Calculated properties

Formula; Symmetry; Theory; net magnetic moment μ [μ_B/atom]
Ta3GeC; Cmcm; GGA-PBE; 0.00
skutterudite IrAs3; -; GGA-PBE; 0.00